Compound & System & Functional & Remark & Result \\
\hline
gaseous NiCp(OH) & name: (cyclopentadienyl)(hydroxo)nickel & CCSD(T)//ωB97X-D3(BJ) & not checked against measurements & vertical ionization energy 8.36 eV; adiabatic ionization energy 8.03 eV; EA (vertical) 0.84 eV; adiabatic EA 1.08 eV; anion vertical detachment energy 1.89 eV \\
gaseous RuH(iPr-amd)(CO)2⁺ & doublet, cation of: dicarbonyl(N,N'-diisopropylacetamidinato)hydridoruthenium & ωB97X-D3(BJ) & - & ZPVE 7.419 eV \\
bare MgO(100) & reaction MgCl2(N2H4)2* + 2 H* (on O) → Mg vacancy holding 2 H + MgCl2(N2H4)2(g) at a top Mg atom (originally bonded to 5 O), 1.41 nm² cell & HSE06-D3(BJ)//r2SCAN+rVV10 & not checked against measurements; a state may be metastable & ΔE_des of the etch product 3.37 eV \\
first intermediate in the aqueous cleavage of the Si-O bond of Si(NH2)(OH)2-OSiH3 (a cluster model of silicon oxynitride) by OH⁻ with N(CH3)4⁺ & 3 further explicit waters, etchant at 1 mol/L, its parts already together, associative path; at this point: adduct & B3LYP-D4/C-PCM & - & length of the Si–O bond to the leaving group 1.770 Å \\